Simulation summary

[rev-vdW-DF2//r2SCAN+rVV10] clean Co(0001) surface, MoO2Cl2 adsorbed on a full inhibitor layer of butylphosphonic acid (bound by BuPO3H2 → PC4H10O3* + ½ H2; 5.4 per nm²), cell footprint 1.47 nm² (remark: not checked against measurements): molecular adsorption energy (negative if bound) = -0.37 eV